DFT results

| crystal | symmetry | system | method | remark | result |
|---|---|---|---|---|---|
| amorphous form of InGaZnO$_{4}$ | - | O atom (bonded to 2 In and 1 Zn at 1.92 to 2.07 Å), defect-free, quenched sample 8 | LAK on r2SCAN geometries | such values missed their lab check; a learned potential made the glass | ¹⁷O quadrupole coupling C_Q (eQV_zz/h) 4.73 MHz |
| coincidence interface of RuAl(110) with Ti-terminated TiN(111) | - | matched at 13:21 surface cells, rotated by 11.3°, TiN strained by 1.7% and -1.2% | r²SCAN | an idealized interface | r$_{min}$(Al–N) across the interface 3.57 Å; r$_{min}$(Al–Ti) across the interface 2.63 Å; r$_{min}$(Ru–N) across the interface 3.34 Å; r$_{min}$(Ru–Ti) across the interface 2.37 Å |
| gaseous Ta(O)Me2 | - | name: dimethyloxotantalum | ωB97X-D3(BJ) | - | zero point energy (ZPE) 1.952 eV |
| Cu(111) clean surface | - | reaction SiMe3(NMe2) → SiMe3* + NMe2* (dissociative adsorption), 0.88 nm² cell | r2SCAN+rVV10 | not checked against measurements | adsorption energy before reaction (negative if bound) -0.93 eV; reaction energy from separated reactants to product -0.45 eV |
| SH⁻ + YCl$_{2}$ fragmentation channel in DEA to gaseous YCl$_{2}$(SH) | - | - | ωB97M-V//ωB97X-D3(BJ) | not checked against measurements | thermodynamic threshold energy at 0 K 1.79 eV |
| gaseous Co(CO)2(NO)⁻ | - | doublet, anion of: dicarbonyl(nitrosyl)cobalt | ωB97X-D3(BJ) | - | stockholder (Hirshfeld) charge on Co -0.14 e; Hirshfeld charge per carbonyl ligand -0.24 e; Hirshfeld charge on the nitrosyl ligand -0.38 e; Hirshfeld spin density on Co -0.75; Hirshfeld spin density on each carbonyl ligand 0.23; Hirshfeld spin population on the nitrosyl ligand 1.29 |
| Si$_{22}$C$_{22}$O$_{33}$H$_{66}$ model of organosilicate glass (SiCOH) with a methyl-to-silicon ratio of 1 | - | one HCl molecule, at one cell's bottleneck, centred 1.46 Å from the nearest atom of the undisturbed glass, closest contact H to H 2.29 Å, at the transition state | r2SCAN+rVV10 | the glass is a bond-switching model; the top is approximate, as no saddle converged | molecular Bader charge 0.00 e; bond distance within the molecule 1.282 Å; largest atomic displacement u$_{max}$ (glass atoms only) 2.45 Å; host strain energy 0.23 eV; residual deformation energy of the host after guest removal 0.09 eV |
| CH$_{3}$N(C)CH$_{2}$CCH$_{2}$* dissociation to CH$_{3}$N(C)CH$_{2}$CCH* + H* at the (111) surface of nickel | - | - | harmonic transition-state theory on r2SCAN+rVV10//rev-vdW-DF2 | the same calculation in rev-vdW-DF2 missed its lab check on barriers | log10 k$_{fwd}$ (s⁻¹) at 200 °C 11.3; log10 k$_{fwd}$ (s⁻¹) at 300 °C 11.6; log10 k$_{fwd}$ (s⁻¹) at 400 °C 11.8; log10(k$_{rev}$/s⁻¹) at 300 °C, per site at unit coverages 4.4 |
| the fourth transition state in the aqueous cleavage of the Si-O bond of SiF3-OSi(OH)3 (a cluster model of SiO2) by H2SO4 | - | 3 further explicit waters, etchant at 1 mol/L, its parts already together, associative path; at this point: Si-O breaks | ωB97M-V/SMD//B3LYP-D4 | - | Si(central)–O(leaving) Wiberg index 0.03; partial charge on the central Si from IAO population analysis 2.04 e; IAO atomic charge on the departing O atom -0.90 e |
| a free-standing (001) film of 8 cation layers cut from tetragonal (P42/nmc) HfO2 | - | indexed on a 3.6 × 3.6 × 5.2 Å cell, in-plane lattice relaxed, with areas as cut, bare | r2SCAN+rVV10 | not checked against measurements; the film left that phase as it relaxed, and what it became depends on the search | ⟨d$_{bond}$⟩ in cation layer 1 from the surface (both faces averaged) 2.064 Å; ⟨d$_{bond}$⟩ in cation layer 2 from the surface (both faces averaged) 2.113 Å; ⟨d$_{bond}$⟩ in cation layer 3 from the surface (both faces averaged) 2.126 Å; ⟨d$_{bond}$⟩ in cation layer 4 from the surface (both faces averaged) 2.125 Å |
| gaseous RuH2F2 | - | name: difluorodihydridoruthenium | ωB97M-V//ωB97X-D3(BJ) | - | E(cation//rearranged cation) − E(cation//neutral) -1.96 eV; ΔE for anion relaxation from the neutral equilibrium structure -0.53 eV |
| AgLi$_{2}$Sn | Fm$\bar{3}$m, cubic | r2SCAN structure | r²SCAN | the lattice has imaginary phonons at 295 K in one or more functionals | average carrier speed at the Fermi level 11.0 ×10⁵ m/s |
| amorphous indium zinc oxide (5:1 In:Zn) with one O replaced by N | - | at an O site originally bonded to In at 2.04 Å, In at 2.07 Å, In at 2.11 Å | DD-PBE0 | a learned potential made the glass; not checked against measurements, and a related check on crystals missed; one site in one model | reaction energy for filling the oxygen vacancy with ½N$_{2}$ (charge state 0 → -1, Fermi level at the CBM, negative if favorable) 1.62 eV; reaction energy for filling the oxygen vacancy with ½N$_{2}$ (charge state +2 → -1, Fermi level at the CBM, negative if favorable) 1.26 eV |
| gaseous GeH3(NiPr2) | - | name: (diisopropylamino)germane | B2GP-PLYP-D3(BJ)//ωB97X-D3(BJ) | not checked against measurements | ionisation energy (vertical) 7.74 eV; adiabatic ionization potential 7.31 eV |
| the aqueous cleavage of the Si-O bond of Si(OH)3-OSi(OH)3 (a cluster model of SiO2) by H2O2 (keeping its O-O bond) | - | 3 further explicit waters, etchant at 1 mol/L, an alternative to the lowest path found, associative path | PBE0-D3(BJ)/SMD//B3LYP-D4 | this method missed its lab check | free energy of activation ΔG$_{act}$ (25 °C, max. rise from reactants or any prior minimum) 80.7 kJ mol⁻¹ |
| GaN(10$\bar{1}$0) facet whose top Ga atoms each carry one NH$_{2}$ and whose top N atoms each carry one H | - | etch step *Ga + *NH2 + HF(g) → *Ga-F + NH3(g) (HF turning NH2 into NH3), 0.99 nm² cell | r2SCAN+rVV10 | - | HOMO level of the slab before the etch step (E$_{vac}$ = 0) -5.09 eV; pre-reaction lowest unoccupied energy level of the slab with respect to vacuum -2.53 eV; highest occupied energy level of the slab relative to vacuum after the reaction step and removal of any gaseous product -5.39 eV; E$_{LUMO}$ of the reacted slab (E$_{vac}$ = 0, any gas product removed) -2.83 eV |
| SiHF* dissociation to SiF* + H* at the (111) surface of iridium | - | - | harmonic transition-state theory on rev-vdW-DF2 | this method missed its lab check on barriers; the saddle is mainly another motion than the bond's breaking | log10 k$_{fwd}$ (s⁻¹) at 200 °C 12.0; log10 k$_{fwd}$ (s⁻¹) at 300 °C 12.1; log10 k$_{fwd}$ (s⁻¹) at 400 °C 12.1; log10(k$_{rev}$/s⁻¹) at 300 °C, per site at unit coverages 4.5 |
| La7Pd3 | P63mc | r2SCAN structure | r2SCAN with spin–orbit coupling + Boltzmann transport with a constant relaxation time | the same calculation in r2SCAN missed its lab check on Hall coefficients for a constant mean free path | ordinary R$_{H}$ (B ∥ a, B → 0, 295 K) 5.76 ×10⁻¹⁰ m³/C; weak-field ordinary Hall constant at 295 K for a c-axis field (positive if hole-like) -10.4 ×10⁻¹⁰ m³/C; direction-averaged ordinary low-field Hall coefficient R$_{H}$ at 295 K (negative for electrons) 0.368 ×10⁻¹⁰ m³/C |
| Si2ON2 | Cmc21 | S on O's site, with the pure elements as reservoirs | rev-vdW-DF2 with HSE06 band edges | not converged with the cell's size; not checked against measurements | energy of defect formation with the Fermi level at the gap centre 3.96 eV; stable charge state q at midgap E$_{F}$ 0.00 e |
| elementary step chain-C6* → CCCCC* + C* on RuAl(100) (Al termination) | - | chain-C6: a chain of bare carbon atoms | optB88-vdW//rev-vdW-DF2 | not checked against measurements | reaction energy for separately adsorbed reactants and products 0.40 eV |
| the gas-phase dissociation CoF(CO)3 → Co(CO)3 + F | - | - | r2SCAN-D4//ωB97X-D3(BJ) | not checked against measurements; a ground state's spin is unsure | bond dissociation energy D_0 4.13 eV |
| Si$_{3}$H$_{8}$* -> SiH$_{3}$SiHSiH$_{3}$* + H* on δ-Ni$_{2}$Si(100) with Ni termination, in the b < a < c setting | - | - | optB88-vdW//rev-vdW-DF2 | the same calculation in rev-vdW-DF2 missed its lab check; the barrier may be too low, as DFT didn't follow the whole path; it probably has a faster way to split | E$_{TS}$ − E(gas-phase reactant) -2.74 eV |
| (0001)-oriented β-Si$_{3}$N$_{4}$ surface exposing 6.0 Si-H sites/nm² and 6.0 NH sites/nm² | - | Mo(CO)6 adsorbed, 1.50 nm² cell | transition-state theory on ωB97M-V//r2SCAN+rVV10 | not checked against measurements | lg(k$_{des}$/s⁻¹), molecular desorption, T = 150 °C 11.5; lg(k$_{des}$/s⁻¹), molecular desorption, T = 250 °C 12.5 |
| Sn(NMe2)4 adsorbed on Si(111), with one CH3 on each top Si atom | - | coverage 0.87 per nm², intact | rev-vdW-DF2//r2SCAN+rVV10 | not checked against measurements | ΔE$_{ads}$ (negative means binding) -0.49 eV |